compound & symmetry & system & functional & remark & result \\
\hline
Y2O3 & Ia-3 & F migration by the interstitial mechanism, bixbyite, charge -1 & HSE06 & - & barrier to long-range migration in three dimensions 1.88 eV \\
MgO & Fm-3m & Zn migration by the vacancy mechanism, rock-salt, on Mg's site, paired with a vacancy of Mg, charge -2 & r2SCAN & 1 of the search's elastic bands or relaxations gave no result, which could hide a lower path & barrier to long-range migration in three dimensions 2.01 eV; highest saddle-point energy for solute jumps 1.13 eV \\
diamond-cubic C & - & $\mathrm{Ge_{i}}$ migration, q = +2 & RPA+ on r²SCAN's orbitals & - & E$_{mig}$ for diffusion in three dimensions 4.95 eV \\
rhombohedral LiTaO$_3$ & - & $\mathrm{Cu_{i}}$ migration, q = +1 & r2SCAN & this method missed its lab check & migration barrier in the (0 0 1) plane 0.69 eV \\
MgAgAs-type TiPtGe & - & $\mathrm{Ge_{i}}$ migration, path: the easiest & r²SCAN on a learned potential's paths & - & migration barrier 1.09 eV \\
YF3 & Pnma & Li migration by the interstitial mechanism, orthorhombic, charge +1 & r2SCAN & - & migration energy (E$_m$) parallel to [0 1 0] 1.10 eV; upper limit on E$_{mig}$ for 3D diffusion 1.57 eV \\
zinc-blende GaP & - & $\mathrm{Cr_{i}}$ migration, q = +1, unpaired electrons: 5 & RPA+ on r²SCAN's orbitals & - & E$_{mig}$ for diffusion in three dimensions 0.75 eV \\
InGaZnO4 & - & W migration by the interstitial mechanism, ordered crystalline, charge +4 & r2SCAN & In r2SCAN a form with the displaced host atom further from the guest, or the host further rearranged, lies up to 0.8 eV below the lowest compact form; this method missed its lab check & energy barrier to migration along [0 1 0] 0.97 eV \\